DFT results

1. Li13Sn5 [P-3m1], r2SCAN structure: r2SCAN + Boltzmann transport with a constant relaxation time (remark: this method missed its lab check on Hall coefficients for a constant mean free path; so anisotropic that a polycrystal's value can lie far from the mean) ordinary weak-field Hall coefficient at 295 K (negative if electron-like) (field along a) 3.92 ×10⁻¹⁰ m³/C, ordinary weak-field Hall coefficient at 295 K (negative if electron-like) (field along c) 2.63 ×10⁻¹⁰ m³/C, ordinary weak-field Hall coefficient at 295 K (negative if electron-like) (averaged over directions) 3.49 ×10⁻¹⁰ m³/C
2. cubic Rh7Sc4Ge6 [No. 229], r2SCAN structure: HSE06 + Boltzmann transport with a constant relaxation time (remark: the same calculation in r2SCAN missed its lab check on Hall coefficients for a constant mean free path) ordinary weak-field Hall coefficient at 295 K (negative if electron-like) 0.792 ×10⁻¹⁰ m³/C
3. SrRu2P2 [I4/mmm], r2SCAN structure: r2SCAN + Boltzmann transport with a constant relaxation time (remark: this method missed its lab check on Hall coefficients for a constant mean free path) ordinary weak-field Hall coefficient at 295 K (negative if electron-like) (field along a) 4.33 ×10⁻¹⁰ m³/C, ordinary weak-field Hall coefficient at 295 K (negative if electron-like) (field along c) -6.54 ×10⁻¹⁰ m³/C, ordinary weak-field Hall coefficient at 295 K (negative if electron-like) (averaged over directions) 0.710 ×10⁻¹⁰ m³/C
4. In2Ni3S2 shandite, r2SCAN structure: LAK + Boltzmann transport with a constant relaxation time (remark: the same calculation in r2SCAN missed its lab check on Hall coefficients for a constant mean free path; so anisotropic that a polycrystal's value can lie far from the mean) ordinary weak-field Hall coefficient at 295 K (negative if electron-like) (field along a) -1.36 ×10⁻¹⁰ m³/C, ordinary weak-field Hall coefficient at 295 K (negative if electron-like) (field along c) 3.48 ×10⁻¹⁰ m³/C, ordinary weak-field Hall coefficient at 295 K (negative if electron-like) (averaged over directions) 0.253 ×10⁻¹⁰ m³/C